[r²SCAN] orthorhombic Mn2Co3Al (space group Cmmm), elements: Al and Co: ΔE for the lowest-energy Al↔Co site swap = 0.36 eV